First-principles data

## ordered Ta0.5Nb1.5Mo [No. 164]
PET-OMat-S (machine-learned potential) results
volume per atom: 17.4 A^3/atom

## HfSnSi2O8 [No. 119], Al-for-Si substitution (site 2 of 2), 1 in 6
PBEsol results
remark: doubtful
energy of substitution: 2.85 eV

## Cu3Au-type TiPt3, (111) surface, 9.0 Å film
PBEsol results
surface energy: 2.02 J/m^2

## LuBa2Cu3O6 [No. 123]
PBEsol results
ΔHf: -1.94 eV per atom

## ordered AlP0.5As0.5 [No. 31], (100) surface, 7.9 Å film
LDA results
EA: 4.58 eV

## ordered TiNCl0.75Br0.25 [No. 42]
PBE0 results
theoretical minimum vertical band gap: 2.326 eV

## CuSnO2 [No. 99], 2D slab, 2 layers
PBE+D3(BJ) results
cleavage energy Ecl: 0.38 J/m^2

## TaNbO5 [No. 11], neutral Ta-on-Nb antisite defect, 28-atom cell, from the pure elements
MACE-MPA-0 (machine-learned potential) results
remark: doubtful
ΔEf: -1.14 eV

## CdZn5Se5Te [No. 8]
HSE06 results
theoretical widest DOS gap near the Fermi level EF: 1.902 eV
theoretical energy of the lowest unoccupied state relative to the highest occupied state: 1.902 eV

## WC-type NbN, (11-20) surface, 7.3 Å film
LDA results
vacuum work function: 4.32 eV
experiment: NbN (phase not stated): work function 3.92 eV

## Pb3Cd2Se5 [No. 12]
HSEsol results
theoretical band-gap energy: 0.98 eV

## BPC2 [No. 17], (110) surface, 5.7 Å film
HSE06@PBE results
theoretical minimum vertical band gap: 0.545 eV

## Ga3PSb2 [No. 156], neutral P-on-Ga antisite defect (site 1 of 6), 36-atom cell, from the pure elements
MACE-MPA-0 (machine-learned potential) results
ΔEf: 1.22 eV

## SrSnN2 [No. 129], Bi-for-Sn substitution, 1 in 8
PBEsol results
remark: doubtful: it includes the strain energy of another functional's geometry
energy of substitution: 2.22 eV

## MgAu2TiGe2 [R3m], (11-20) surface, 6.4 Å film
RPBE results
ionization potential: 4.26 eV

## MnSbSe2I [No. 12], Sn-for-Sb substitution, 16.7% Sn
HSE06 results
net spin magnetic moment per cell: 29 μ_B

## MoRu [No. 221], (110) surface, 13.2 Å film
PBE results
vacuum work function: 4.70 eV

## Ta3V3B4 [No. 10], neutral vacancy on the vanadium sublattice (6-fold site), 30-atom cell
r²SCAN results
average outward displacement of the defect's nearest neighbors: 0.079 angstrom
largest displacement of a host atom: 0.106 angstrom

## NiAgCu2 [No. 11], (010) surface, 7.9 Å film
PBE results
remark: doubtful: it includes the strain energy of another functional's geometry
surface energy: 1.55 J/m^2

## LiI [Fm-3m], (001) surface, 5.9 Å film
LDA results
EA: 2.19 eV
experiment: LiI (Fm-3m): electron affinity 1.4 eV

## Rb2SbCl6 [No. 225], (111) surface, 11.7 Å film
PBEsol results
vacuum work function: 5.25 eV

## ordered PtGe0.5Si0.5 [No. 26], (010) surface, 12.2 Å film
PET-MAD-S 1.6 (machine-learned potential) results
surface energy: 1.78 J/m^2

## Mg2Ir5CoB2 [No. 127]
PBEsol results
magnetic moment per atom: 0.25 Bohr magnetons per atom

## ordered Cd0.5Hg0.5Br2 [No. 115], under +2% of biaxial strain in the (001) plane
r²SCAN results
theoretical widest DOS gap near the Fermi level EF: 2.047 eV
theoretical energy of the lowest unoccupied state relative to the highest occupied state: 2.047 eV

## PdNi [R-3m], (10-10) surface, 3.8 Å film
MEAM (force field) results
surface energy: 1.49 J/m^2

## Zn7S4Se2Te [R3m]
r²SCAN results
unit-cell parameter a: 3.942 angstrom
c-axis length: 67.64 angstrom

## ordered Ga0.8Al0.2As [No. 160], (11-20) surface, 4.1 Å film
optB88-vdW results
remark: doubtful: it includes the strain energy of another functional's geometry
surface energy: 0.62 J/m^2

## Na2SO4-V, (001) surface, 6.2 Å film
PET-OMat-S (machine-learned potential) results
surface energy: 0.31 J/m^2

## AgCu5Sn2 [No. 25], neutral vacancy on the Cu sublattice (site 3 of 3), 32-atom cell, from the pure elements
r²SCAN results
ΔEf: 0.09 eV

## ZrTaS2Se2 [No. 6]
rev-vdW-DF2 results
volume per atom: 21.9 A^3/atom

## Ga2TeSe [R3m], sheet, 2 layers
r²SCAN results
remark: doubtful
ionization potential: 5.03 eV

## CsCl-type MgSc
r²SCAN results
unit-cell parameter a: 3.598 angstrom
experiment: a = 3.597 Å (CsCl type, stoichiometric composition)